DFT results

According to r2SCAN+rVV10, monoclinic C5H11NO2S (P21) has a NN H–N separation of 1.03 angstrom, a NN C–H separation of 1.09 angstrom, a NN C–O separation of 1.25 angstrom and a NN C–S separation of 1.80 angstrom. According to r²SCAN, SrCaSi (F-43m) has a NN Ca–Si separation of 3.20 angstrom and a NN Sr–Si separation of 3.20 angstrom.